Relaxed structures from a DFT study of MgCp2 adsorbed on bare bixbyite In2O3(111)

They can include metastable forms and reference structures, such as a clean host or a free molecule. Learned potentials proposed many of the starting structures, and made any amorphous part.

A slab (C10H10In48MgO72), relaxed in r2SCAN+rVV10 with the first 40 atoms held:
141
Lattice="14.3236 0 0 -7.1618 12.4046 0 0 0 29" pbc="T T F"
O -0.072 6.263 5
O 1.769 9.211 5
O -1.705 9.331 5
O 3.417 6.011 5.369
O -3.668 6.436 5.37
O 0.243 12.359 5.369
O 10.505 0.03 5.508
O 8.788 2.981 5.468
O 1.933 3.287 5.507
O 5.347 3.3 5.468
O 7.343 6.12 5.468
O 9.039 9.083 5.508
In -0.003 8.268 5.784
In 6.966 1.944 5.857
In 9.152 5.06 5.857
In 5.36 5.396 5.857
In -1.804 5.543 5.966
In 3.259 8.071 5.965
In -1.462 11.191 5.966
In 10.611 2.016 6.104
In 3.6 2.203 6.105
In 1.517 5.307 6.093
In 7.268 8.181 6.105
In -3.327 8.433 6.094
In 1.802 11.065 6.093
In 0.326 2.225 6.333
In -5.4 11.005 6.333
In 5.066 11.575 6.333
O 1.904 0.682 6.372
O 12.775 1.308 6.37
O 6.798 10.41 6.373
O 5.116 0.781 6.595
O 11.085 4.04 6.595
O 5.277 7.579 6.595
O -0.346 4.232 6.854
O 3.665 9.989 6.854
O -3.326 10.585 6.854
O 1.596 7.308 7.069
O -1.633 7.364 7.07
O 0.03 10.133 7.069
O 7.215 2.205 7.953
O 5.446 5.05 7.955
O 8.808 5.163 7.951
O 10.527 1.814 8.233
O 3.464 2.388 8.23
O 7.489 8.201 8.233
O 1.922 4.867 8.377
O -3.913 8.294 8.364
O 1.982 11.64 8.361
O 0.281 1.972 8.478
O -5.597 11.135 8.468
O 5.285 11.678 8.47
In 5.344 1.293 8.749
In 5.598 7.119 8.748
In 2.039 0.827 8.81
In 10.534 3.985 8.752
In 6.851 10.213 8.802
In 12.559 1.331 8.909
In -0.008 4.124 8.981
In 7.156 4.14 8.961
In -3.574 10.335 8.966
In 3.58 10.359 8.989
In 1.737 6.919 9.124
In -2.046 7.441 9.119
In 0.315 10.448 9.118
In 8.718 1.149 9.169
In 3.784 4.281 9.192
In 8.976 6.973 9.184
O -0.31 6.275 9.486
O 1.903 9.004 9.507
O -1.565 9.527 9.473
O -1.938 3.373 9.615
O 5.178 9.028 9.562
O -3.263 12.381 9.572
O 6.813 0.054 9.677
O 10.86 5.876 9.71
O 3.8 6.453 9.713
O 5.505 3.117 9.982
O 8.862 3.25 9.964
O 7.097 6.072 9.977
O 1.62 0.924 10.856
O 7.102 10.553 10.862
O 12.628 0.882 10.982
O 0.33 4.029 11.106
O -3.832 10.085 11.079
O 3.558 10.7 11.137
O 9.031 0.723 11.265
O 9.209 7.489 11.335
O 3.226 4.226 11.354
O 0.368 10.274 11.546
In -0.325 6.045 11.623
O 1.544 6.977 11.594
O -1.905 7.589 11.575
In -1.756 9.67 11.607
In 2.115 9.13 11.655
In 7.061 0.092 11.802
In 10.724 6.066 11.842
In 3.699 6.247 11.842
In 5.361 9.57 11.789
In -3.826 12.25 11.823
In -1.554 2.952 11.873
In 8.626 9.485 11.94
In 1.788 2.729 11.985
In 0.004 0.008 12.095
In 8.945 2.887 12.053
In 5.161 3.206 12.086
In 7.352 6.312 12.074
In 10.947 0.163 12.22
O 3.836 8.225 12.445
O -1.875 11.599 12.412
O 6.971 2.151 12.463
O -1.933 4.989 12.451
O 8.969 4.98 12.473
O 5.528 5.285 12.476
O 6.919 8.309 12.533
O 3.651 1.833 12.575
O 10.873 2.31 12.591
O 0.051 1.985 12.949
O -5.458 11.353 12.891
O 5.487 11.368 13.102
H 8.708 0.384 13.703
H 1.618 10.117 14.098
C 2.331 12.24 14.209
C 2.298 10.846 14.524
H 7.958 9.151 14.639
Mg 5.629 11.011 15.013
C 10.358 0.471 15.144
H 10.556 1.531 15.191
H -5.773 11.684 15.318
C 7.512 9.722 15.438
C 3.159 10.625 15.594
C 7.823 11.056 15.809
C 3.705 11.891 15.99
H 3.327 9.678 16.089
H 6.082 8.244 16.304
C 6.513 9.235 16.32
C 7.02 11.384 16.929
H 4.308 12.075 16.868
C 6.224 10.26 17.25
H 7.029 12.329 17.455
H 5.504 10.199 18.054

A slab (C10H10In48MgO72), relaxed in r2SCAN+rVV10 with the first 40 atoms held:
141
Lattice="14.3236 0 0 -7.1618 12.4046 0 0 0 29" pbc="T T F"
O -0.072 6.263 5
O 1.769 9.211 5
O -1.705 9.331 5
O 3.417 6.011 5.369
O -3.668 6.436 5.37
O 0.243 12.359 5.369
O 10.505 0.03 5.508
O 8.788 2.981 5.468
O 1.933 3.287 5.507
O 5.347 3.3 5.468
O 7.343 6.12 5.468
O 9.039 9.083 5.508
In -0.003 8.268 5.784
In 6.966 1.944 5.857
In 9.152 5.06 5.857
In 5.36 5.396 5.857
In -1.804 5.543 5.966
In 3.259 8.071 5.965
In -1.462 11.191 5.966
In 10.611 2.016 6.104
In 3.6 2.203 6.105
In 1.517 5.307 6.093
In 7.268 8.181 6.105
In -3.327 8.433 6.094
In 1.802 11.065 6.093
In 0.326 2.225 6.333
In -5.4 11.005 6.333
In 5.066 11.575 6.333
O 1.904 0.682 6.372
O 12.775 1.308 6.37
O 6.798 10.41 6.373
O 5.116 0.781 6.595
O 11.085 4.04 6.595
O 5.277 7.579 6.595
O -0.346 4.232 6.854
O 3.665 9.989 6.854
O -3.326 10.585 6.854
O 1.596 7.308 7.069
O -1.633 7.364 7.07
O 0.03 10.133 7.069
O 7.215 2.204 7.953
O 5.446 5.048 7.955
O 8.808 5.161 7.951
O 10.527 1.813 8.234
O 3.463 2.387 8.23
O 7.49 8.2 8.232
O 1.922 4.867 8.378
O -3.914 8.293 8.364
O 1.98 11.639 8.36
O 0.28 1.971 8.479
O -5.596 11.135 8.467
O 5.285 11.677 8.47
In 5.343 1.292 8.749
In 5.598 7.116 8.747
In 2.039 0.827 8.812
In 10.534 3.984 8.752
In 6.851 10.212 8.797
In 12.558 1.329 8.912
In -0.009 4.122 8.981
In 7.156 4.137 8.962
In -3.575 10.334 8.966
In 3.578 10.358 8.987
In 1.737 6.919 9.124
In -2.047 7.439 9.119
In 0.314 10.447 9.119
In 8.718 1.148 9.17
In 3.783 4.28 9.192
In 8.976 6.972 9.183
O -0.311 6.273 9.487
O 1.903 9.003 9.509
O -1.568 9.526 9.472
O -1.939 3.371 9.618
O 5.177 9.027 9.556
O -3.264 12.38 9.573
O 6.813 0.054 9.677
O 10.86 5.874 9.709
O 3.8 6.452 9.713
O 5.505 3.116 9.983
O 8.863 3.247 9.966
O 7.097 6.07 9.976
O 1.618 0.921 10.858
O 7.103 10.553 10.857
O 12.626 0.879 10.986
O 0.329 4.027 11.107
O -3.834 10.086 11.08
O 3.558 10.699 11.133
O 9.031 0.721 11.266
O 9.21 7.487 11.334
O 3.226 4.224 11.354
O 0.364 10.273 11.538
In -0.326 6.043 11.623
O 1.543 6.977 11.595
O -1.906 7.588 11.575
In -1.758 9.668 11.605
In 2.114 9.131 11.658
In 7.06 0.09 11.802
In 10.724 6.065 11.841
In 3.698 6.245 11.842
In 5.36 9.563 11.774
In -3.83 12.247 11.828
In -1.556 2.948 11.877
In 8.623 9.483 11.936
In 1.787 2.727 11.986
In 0.003 0.004 12.096
In 8.947 2.883 12.055
In 5.161 3.203 12.086
In 7.352 6.308 12.073
In 10.946 0.156 12.222
O 3.837 8.222 12.443
O -1.876 11.597 12.414
O 6.971 2.148 12.464
O -1.935 4.986 12.451
O 8.97 4.977 12.473
O 5.527 5.281 12.477
O 6.915 8.303 12.521
O 3.65 1.832 12.577
O 10.873 2.301 12.602
O -5.463 11.35 12.898
O 0.05 1.982 12.95
O 5.488 11.352 13.097
H 8.717 0.42 13.721
H 1.516 10.142 14.022
C 2.32 12.227 14.204
C 2.236 10.823 14.464
H 8.111 9.231 14.565
Mg 5.628 10.919 14.988
C 10.371 0.387 15.159
H 10.604 1.437 15.25
C 7.567 9.684 15.376
C 3.093 10.528 15.52
H -5.82 11.692 15.548
C 7.781 10.978 15.912
H 6.166 8.051 15.96
H 3.233 9.555 15.971
C 3.685 11.754 15.963
C 6.541 9.051 16.123
H 4.287 11.881 16.852
C 6.896 11.135 17.008
C 6.141 9.946 17.141
H 6.821 12.01 17.638
H 5.375 9.76 17.881
